When a (010)-oriented surface of Ti2VSi2Ge (Cmmm, orthorhombic) (12.8 Å thick) is calculated with PBEsol, the N(E) within ~0.2 eV of EF is 0.651 states/eV per atom.